DFT results

Compound; Space group; Theory; Volume [Å3/atom]
NbPd7; Fmmm; N12; 15.0
magnesium orthovanadate; R-3m; HSE; 11.1
Hf2ZrN; C2/m; GGA-PBEsol; 17.2
CsRbNa2S2; P4mm; HSE; 29.3